Simulation summary

We ran DFT (r2SCAN) on the point defect Ga_{Nb} in potassium niobate [Amm2] (1 in 6) and found that its total magnetic moment per cell is 2 μ_B and its largest atomic spin magnetic moment is 0.197 μ_B.
We ran hybrid DFT (HSE06) on the (110) surface of Ni3ZnAl2 [P4/mmm] (6.1 Å film) and found that its average DOS within approximately ±0.2 eV of the Fermi level is 0.287 states/eV per atom.